DFT results

compound; space group; theory; result; measured
Cr2NbWO8; P2; HSE06; calculated band gap 0.0 eV; -
Rb₂KNiF₆; I4/mmm, no. 139; r2SCAN+U; formation energy -2.6 eV/atom; -
LaY2GaO6; Cc; r2SCAN; "density 5.69 g/cm³; cohesive energy 6.61 eV/atom"; -
B2 CsH; -; r2SCAN; "density 4.01 g/cm³; energy above competing phases 15 meV/atom; cohesive energy 1.75 eV/atom"; CsH (Fm-3m): density = 3410 kg/m³ (298 K), cohesive energy = 82.7 kcal/mol (298 K)